La0.5Bi0.5Ga0.5Y0.5O3/SrHfO3, strained to KTaO3 (001) by a dielectric-dependent hybrid + spin-orbit coupling => valence band discontinuity ΔE_v (positive if higher in La0.5Bi0.5Ga0.5Y0.5O3) 1.28 eV, calculated band gap E_g of La0.5Bi0.5Ga0.5Y0.5O3 3.93 eV, calculated band gap E_g of SrHfO3 6.31 eV
Fm-3m BaSe(100) on Fm-3m AgBr(100) by r2SCAN+rVV10 with HSE06 band edges => valence band discontinuity ΔE_v (positive if higher in BaSe) -0.424 eV, conduction band discontinuity ΔE_c (positive if higher in BaSe) 0.300 eV
BaBi2Ta2O9 (barium bismuth tantalate) in I4/mmm by r²SCAN => strain ε of the best symmetry-retaining coincidence lattice with Ge(001) 1.9 %, minimum matching area on Ge(001) within 2% lattice mismatch 16 Å², misfit strain ε on Ge(001) (optimal simple match with symmetry preserved) 1.9 %, misfit strain for the best simple lattice match to Ge(001) 1.9 %
Ni3Se2(01-12) [R32] on a PbBi2S4(001) [Pnma] substrate by r2SCAN+rVV10 with HSE06 band edges (remark: this method failed a lab check: a barrier's change between two metals on one substrate) => Schottky barrier to the conduction band 0.109 eV, Schottky barrier to the valence band 1.17 eV
film of Nb2AlC(10-10) [P63/mmc] on SrTe(100) [Fm-3m] by r2SCAN+rVV10 (remark: this method failed a lab check: work of separation) => W_sep 0.846 J/m²
Y in contact with BeTe(001) by r²SCAN => interfacial energy -1.54 J/m²
film of Ir(100) [Fm-3m] on CaTiO3(010) [Pnma] by r2SCAN+rVV10 => shortest interfacial contact distance 2.04 Å, interface dipole barrier 1.21 eV
Fm-3m BaO(100) on P42/ncm AuBr(001) by r2SCAN+rVV10 => W_sep 0.330 J/m², shortest interfacial contact distance 3.14 Å, interface dipole barrier -1.00 eV
InxGa1−xP (x = 0.5)/In0.5Al0.0625Ga0.4375P, strained to GaAs (001) by HSE06 + spin-orbit coupling => conduction band discontinuity ΔE_c (positive if higher in In0.5Al0.0625Ga0.4375P) 0.0404 eV, valence band discontinuity ΔE_v (positive if higher in In0.5Ga0.5P) 0.0337 eV, calculated band gap E_g of In0.5Ga0.5P 1.94 eV, calculated band gap E_g of In0.5Al0.0625Ga0.4375P 2.01 eV
Ni16MgY2 in R3m, (01-11) surface plane by r²SCAN => surface energy per unit area 2.03 J/m²
1L-PtTeS/1L-MoxW1−xSe2 (x = 0.5) by r2SCAN+rVV10 (remark: unreliable, as it has next to no gap) => E_b 16.5 meV/Å², interlayer distance 3.34 Å, interfacial dipole step ΔV 0.239 eV
AlAs1−xSbx (x = 0.125)/AlAs, strained to GaAs0.875Sb0.125 (001) by HSE06 + spin-orbit coupling => conduction band discontinuity ΔE_c (positive if higher in AlAs) -0.0178 eV, valence band discontinuity ΔE_v (positive if higher in AlAs0.875Sb0.125) 0.232 eV, calculated band gap E_g of AlAs0.875Sb0.125 1.71 eV, calculated band gap E_g of AlAs 1.93 eV
film of SiSe2(100) [Ibam] on GaSe(0001) [P-6m2] by r2SCAN+rVV10 => W_sep 0.123 J/m², shortest interfacial contact distance 3.72 Å, interface dipole barrier -0.0655 eV
BaSnO3/PbHfO3, strained to PbHfO3 (001) by a dielectric-dependent hybrid + spin-orbit coupling => valence band discontinuity ΔE_v (positive if higher in BaSnO3) -1.16 eV, calculated band gap E_g of BaSnO3 3.13 eV, calculated band gap E_g of PbHfO3 3.48 eV
monolayer SnO on NbSe2 by r2SCAN+rVV10 with HSE06 band edges (remark: this method failed a lab check: a barrier's change between two contacts, against spectra) => Schottky barrier to the conduction band 3.03 eV, Schottky barrier to the valence band 0.962 eV
Fm-3m BaTe(100) on P63mc ZnO(10-10) by r2SCAN+rVV10 => W_sep 1.39 J/m², shortest interfacial contact distance 2.54 Å, interface dipole barrier -0.884 eV
film of NaErS2(10-11) [R-3m] on Ca2Ge(001) [Pnma] by r2SCAN+rVV10 => W_sep 0.831 J/m², shortest interfacial contact distance 2.68 Å, interface dipole barrier 0.144 eV
Zn2Mg5Ba in Immm by r²SCAN => calculated bandgap energy 0.00 eV
In0.375Ga0.625As/GaAs on GaAs(110) by HSE06 + spin-orbit coupling => conduction band discontinuity ΔE_c (positive if higher in GaAs) 0.241 eV, valence band discontinuity ΔE_v (positive if higher in In0.375Ga0.625As) 0.193 eV, calculated band gap E_g of In0.375Ga0.625As 0.871 eV, calculated band gap E_g of GaAs 1.30 eV
film of TbHg(110) [Pm-3m] on LiTa3O8(110) [C2/c] by r2SCAN+rVV10 => shortest interfacial contact distance 2.19 Å, interface dipole barrier -1.89 eV
film of ZrIr3(110) [Pm-3m] on LaScO3(100) [Pnma] by r2SCAN+rVV10 (remark: this method failed a lab check: work of separation) => W_sep 2.14 J/m²
BaWO4(001) (scheelite structure)–Ir(111) interface by r2SCAN+rVV10 => interfacial distance 2.15 Å
film of PrMg(110) [Pm-3m] on SrZrO3(010) [Pnma] by r2SCAN+rVV10 => shortest interfacial contact distance 2.43 Å, interface dipole barrier 1.05 eV
film of MoP2(111) [Cmc21] on Sb2Te3(0001) [R-3m] by r2SCAN+rVV10 (remark: this method failed a lab check: work of separation) => W_sep 0.613 J/m²